Computed values

| compound | symmetry | case | experiment | theory | remark | specific surface energy [J/m^2] |
|---|---|---|---|---|---|---|
| baddeleyite-type TiO2 | P21/c | (100) surface, 14.1 Å film | TiO2 (rutile, P42/mnm): mean surface energy 2.2 J/m² (anhydrous surface) | rev-vdW-DF2 | doubtful: it includes the strain energy of another functional's geometry | 1.40 |
| TiSiGe | #22 | (110) face, 6.3 Å thick film | - | optB88-vdW | doubtful: it includes the strain energy of another functional's geometry | 1.54 |
| Ta6CN5 | #38 | (010) face, 4.6 Å thick film | - | MACE-MPA-0 (machine-learned potential) | - | 2.54 |
| fcc Cu | - | (110) face, 3.8 Å thick film | Cu (Fm-3m): mean surface energy 1.65 J/m² (solid-vapour) | PET-MAD-S 1.6 (machine-learned potential) | - | 1.91 |